Formula; Space group; System; Functional; Result
Ag4Co; Ibam; -; r2SCAN meta-GGA; volume 16.5 Å³/atom
KNaMgCdBi2; Pmm2, orthorhombic; -; DFT-LDA; volume 29.4 Å³/atom
Pb3Si13; R3m, rhombohedral; uniaxial strain ε = -1.5% along [0001]; r2SCAN meta-GGA; "lattice constant a 4.034 Å; lattice constant c 78.47 Å; density 4.445 g/cm³; mean distance to the nearest neighbour 2.390 Å; shortest distance from Pb to its first shell of neighbours 2.555 Å; longest distance from Pb to its first shell of neighbours 2.636 Å"
CsY2F7; Cmmm; -; DFT-LDA; formation energy -4.15 eV/atom
Eu2Zn2GeSn; P-6m2; -; LDA+U; "density of states within about 0.2 eV of the Fermi level 0.227 states/eV per atom; spin polarisation near the Fermi level 41.87 %; largest spin moment on one atom 6.733 μB"
TiNiSi2; Pmn21, orthorhombic; -; r2SCAN meta-GGA; volume 12.8 Å³/atom
CaPt2GaPb; P4/nmm; -; MACE-MPA-0 (machine-learned potential); bulk modulus 69 GPa
La2SiO2; I4/mmm, tetragonal; -; DFT (PBEsol); "density of states within about 0.2 eV of the Fermi level 0.842 states/eV per atom; shear modulus (Hill average) 28.04 GPa; Young's modulus (Hill average) 72.55 GPa; elastic constant C11 112.2 GPa; elastic constant C12 47.21 GPa; elastic constant C13 35.66 GPa"
Y2MnCuSi4; Amm2; -; PBEsol+DMFT; "largest lasting moment of a d shell in the paramagnet 1.333 μB; largest instantaneous moment of a d shell 2.224 μB; mass enhancement of the quasiparticles 1.906"
BaPbHfNbO6; P4/nmm, tetragonal; -; r2SCAN meta-GGA; formation energy -2.96 eV/atom
SrSb4O6Br2; I4/mmm, tetragonal; -; HISS+SOC; computed smallest direct gap 1.948 eV
NbIr4Al; F-43m, cubic; -; HSE06 hybrid DFT; formation energy -0.15 eV/atom
Li5Si; P-62m; -; r2SCAN meta-GGA; density of states within about 0.2 eV of the Fermi level 0.280 states/eV per atom
La2Rh4Si4ON; P4/mmm; -; r2SCAN meta-GGA; formation energy -1.43 eV/atom
Ga3AlN3P; Ima2, orthorhombic; -; r2SCAN meta-GGA; volume 13.2 Å³/atom
CrAlF6; Fm-3m; -; DFT (PBEsol); magnetic moment 0.38 μB/atom